Simulation summary

crystal & symmetry & method & cell volume per atom [A^3/atom] \\
\hline
Fe5Ge & P-3m1 & optPBE-vdW & 11.8 \\
gamma-AlTi & P4/mmm, #123 & HSEsol & 15.7 \\